HgPbSTe(11-20) slab [R3m], 4.8 Å film / PET-MAD-S 1.6 (machine-learned potential) / surface energy: 0.18 J/m²
ordered AlP0.4As0.6(100) slab [Imm2], 7.9 Å film / r2SCAN (remark: doubtful: it includes the strain energy of another functional's geometry) / surface energy: 0.92 J/m²
WTiO4(001) slab [P2_1/c], 4.9 Å film / PBEsol / surface energy: 1.02 J/m²
Pt3Hg(111) slab [Pm-3m], 11.6 Å film / r2SCAN / surface energy: 1.13 J/m²
Pd2Ni5(100) slab [C2/m], 12.5 Å film / revPBE (remark: doubtful: it includes the strain energy of another functional's geometry) / surface energy: 1.76 J/m²
Au2AgPd(11-20) slab [P-6m2], 5.8 Å film / MACE-MPA-0 (machine-learned potential) / surface energy: 1.01 J/m²
WMo2Si6(001) slab [C222], 13.2 Å film / PBEsol / surface energy: 2.23 J/m²
Li4NH (lithium nitride hydride) [I4_1/a], (001) surface plane, 7.4 Å film / LDA / surface energy: 1.00 J/m²